alpha-cristobalite SiO2 (P41212); SevenNet-0 (machine-learned potential); energy relative to the C2221 structure: -2.10 meV/atom